{"compound": "trigonal BaFeRhO6", "space_group": "P312", "system": "at 600 K", "method": "r²SCAN+U", "median heat-carrier speed in the most thermally conductive direction [km/s]": 2.1, "median lifetime of the phonons responsible for heat conduction along the easiest heat-flow direction [ps]": 2.9}
{"compound": "monoclinic Ag3PdSc3O8", "space_group": "C2/m", "method": "r2SCAN", "strongest IR peak position [cm-1]": 360, "band strength A of the most intense IR absorption [km/mol]": 2170, "total IR intensity [km/mol]": 11168, "highest polar longitudinal optical phonon frequency [cm-1]": 644}
{"compound": "cubic Er3Cu3Sb4", "space_group": "I-43d", "system": "at 600 K", "method": "r2SCAN", "lattice component of thermal conductivity (κ_l) [W/m-K]": 1.0, "isotopically pure lattice thermal conductivity [W/m-K]": 1.0, "lattice thermal conductivity of a polycrystal with 100 nm grains [W/m-K]": 0.83, "lattice thermal diffusivity [mm²/s]": 0.53, "isochoric heat capacity per unit volume [MJ/(m³ K)]": 1.92, "heat-capacity-weighted anharmonic linewidth (% of frequency)": 3.1}
{"compound": "trigonal Sr2CaBi2", "space_group": "P-3m1", "system": "mobile electrons", "method": "HSE06 + SOC", "Seebeck coefficient S at T = 900 K and doping concentration 1e+18 cm⁻³ [μV K⁻¹]": -147, "Seebeck coefficient S at T = 900 K and doping concentration 1e+19 cm⁻³ [μV K⁻¹]": -197, "Seebeck coefficient S at T = 900 K and doping concentration 1e+20 cm⁻³ [μV K⁻¹]": -133}